Formula; Space group; System; Functional; Remark; Result
AlZn2Y2; P4/mbm; -; PET-MAD-S 1.6 (machine-learned potential); -; energy of formation -0.5 eV per atom
NbTi2SnS8; C2; -; rVV10; -; density of states within about 0.4 eV of the Fermi level 0.299 states/eV per atom
Cu4NiCo7; P3m1; -; DFT (PBEsol); -; "elastic constant C13 113.3 GPa; elastic constant C33 375.5 GPa; elastic constant C44 68.29 GPa; largest spin moment on one atom 1.668 μB; Poisson's ratio (Hill average) 0.318"
Mg3CdF8; Cmmm; neutral Mg vacancy (site 2 of 2), 24-atom cell, from the pure elements; SevenNet-l3i5 (machine-learned potential); -; defect formation energy 12.2 eV
Al5AgTi2; P4/mmm; substitutional iron impurity at the aluminum site (Fe_Al) (next to 8 Al and 4 Ti), 1 in every 20 substituted; BEEF-vdW; -; "density of states within about 0.4 eV of the Fermi level 0.485 states/eV per atom; spin polarisation near the Fermi level -7.87 %; net spin moment of the cell 2.097 μB; largest spin moment on one atom 2.150 μB"
GaIn5P4Sb2; Pm; substitutional lead impurity at the indium site (Pb_In) (site 1 of 5), 1 in every 10 substituted; DFT-LDA; doubtful: it includes the strain energy of another functional's geometry; substitution energy 1.2 eV
gallium tantalate; Pnc2; neutral gallium-on-tantalum antisite defect (Ga_Ta), 24-atom host supercell; HSE06 hybrid DFT; -; "mean outward shift of the defect site's first shell of neighbours 0.022 Å; largest shift of a host atom 0.197 Å"
In2Cd3Rh6Mn; Cmmm; -; DFT (PBEsol); -; "density of states within about 0.4 eV of the Fermi level 0.603 states/eV per atom; spin polarisation near the Fermi level 22.68 %; largest spin moment on one atom 3.668 μB; energy of mixing from MnRh6In5 and MnRh6Cd5 in the Cmmm structure -14.38 meV/atom"